crystal	space group	system	theory	remark	result
Mg4RhNi	P4/mmm	-	PBEsol	doubtful	electronic DOS in a window of about ±0.2 eV centered on the Fermi energy 0.389 states/eV per atom
tetragonal LaTa2Fe3	P4/mmm, No. 123	(110) slab, d_slab = 8.6 Å	HSE06	-	electronic DOS in a window of about ±0.2 eV centered on the Fermi energy 0.518 states/eV per atom; spin polarisation in the vicinity of the Fermi level -8.83 %; highest spin magnetic moment among all atomic sites 2.783 μB
tetragonal Ag4CuZn5	P4/mmm, No. 123	(110) slab, d_slab = 6.3 Å	PBEsol	-	electronic DOS in a window of about ±0.2 eV centered on the Fermi energy 0.355 states/eV per atom
BaRh2B2	I4/mmm	(101) surface, 7.3 Å film	HISS+SOC	doubtful	electronic DOS in a window of about ±0.2 eV centered on the Fermi energy 0.267 states/eV per atom
tetragonal Cs2VCl4Br2	I4/mmm, No. 139	(101) slab, d_slab = 11.9 Å	LDA	-	electronic DOS in a window of about ±0.2 eV centered on the Fermi energy 0.855 states/eV per atom; spin polarisation in the vicinity of the Fermi level 100 %; highest spin magnetic moment among all atomic sites 0.910 μB
monoclinic LaRhGe	C2/m, No. 12	(001) slab, d_slab = 10.4 Å	WC	-	electronic DOS in a window of about ±0.2 eV centered on the Fermi energy 0.590 states/eV per atom
tetragonal BaAu2Sn2	P4/nmm, No. 129	(100) slab, d_slab = 9.5 Å	vdW-DF3-opt2	-	electronic DOS in a window of about ±0.2 eV centered on the Fermi energy 0.563 states/eV per atom
hexagonal Ca3NiIn3Ge2	P-62m, No. 189	(10-10) slab, d_slab = 6.3 Å	SG4	-	electronic DOS in a window of about ±0.2 eV centered on the Fermi energy 0.950 states/eV per atom
rhombohedral SrAu6Ge	R-3m, No. 166	-	LDA	-	electronic DOS in a window of about ±0.2 eV centered on the Fermi energy 0.315 states/eV per atom
NiHfAs2	-	(001) film, about 13 Å thick (on the ordered crystal's own axes), with Bi for the outermost As	HSE06	-	electronic DOS in a window of about ±0.2 eV centered on the Fermi energy 0.290 states/eV per atom
tetragonal Co2PtSi2	P4/mbm, No. 127	(100) slab, d_slab = 6.6 Å	HSE06	-	electronic DOS in a window of about ±0.2 eV centered on the Fermi energy 0.289 states/eV per atom; spin polarisation in the vicinity of the Fermi level -27.45 %; highest spin magnetic moment among all atomic sites 1.732 μB
tetragonal HfTiTaPd	P4mm, No. 99	(110) slab, d_slab = 6.8 Å	mBEEF	-	electronic DOS in a window of about ±0.2 eV centered on the Fermi energy 1.170 states/eV per atom